{"compound": "a free-standing (011) film of 3 cation layers cut from monoclinic (P21/c) ZrO2", "system": "bare", "method": "r2SCAN+rVV10", "remark": "not checked against measurements; the k-mesh can miss a band edge", "electron affinity (E_vac − bulk EC), higher-E_vac face [eV]": 2.93, "EA (bulk band edge, lower-vacuum-level surface) [eV]": 2.29}
{"compound": "isolated slab with 6 metal-atom layers built from bulk ferroelectric Pca21 Hf₀.₅Zr₀.₅O₂ in the (010) orientation", "system": "P ∥ c, alternating Hf/Zr planes, 2 O_ads (peroxo) per face per 27 Å²", "method": "r2SCAN+rVV10", "remark": "not checked against measurements; the k-mesh can miss a band edge", "bulk-referenced electron affinity (average of the two surfaces) [eV]": 4.83}
{"compound": "isolated slab with 3 metal-atom layers built from bulk ferroelectric Pca21 HfO₂ in the (111) orientation", "system": "polar axis ∥ c, uncapped, with in-plane lattice relaxation, areas quoted as cut", "method": "HSE06 on r2SCAN+rVV10 geometries", "remark": "not checked against measurements; the k-mesh can miss a band edge", "electron affinity from the bulk CBM at the positive polar surface [eV]": 1.21, "electron affinity χ of the negatively poled surface, referenced to the bulk conduction band minimum [eV]": 2.68}